Computed values

AlInPSb [Pmm2, No. 25], -3% (001) biaxial strain by HSE06 hybrid DFT -> calculated E_gap 0.81 eV
BePbN2 [I-42d] by MACE-MPA-0 (machine-learned potential) -> atomic volume 12.0 Å3/atom
InSb₂Te [P-1, No. 2], -0.5% (010) biaxial strain by DFT (PBEsol) -> longest Sb bond length in the first coordination shell 3.296 Å, strain perpendicular to the (010) plane 0.184 %
CuScOSe [P4/nmm, No. 129] by HSE06 hybrid DFT -> calculated direct band gap 2.415 eV
Mo₄W₅ [I4/mmm, No. 139], P = 10 GPa by r2SCAN meta-GGA -> volume change -3.083 %
Cu₂AuPt₂ [C2/m, No. 12] by PET-OMat-S (machine-learned potential) -> formation energy per atom -0.06 eV atom⁻¹
BeCaBaSb₂ [Cmc2₁, No. 36], P = 1 GPa by PET-MAD-S 1.6+D3(BJ) (machine-learned potential) -> atomic volume 28.7 Å3/atom
CdLi₂GeSe₂Te₂ [C2, No. 5] by vdW-DF3-opt2 (remark: doubtful: it includes the strain energy of another functional's geometry) -> formation energy per atom -0.60 eV atom⁻¹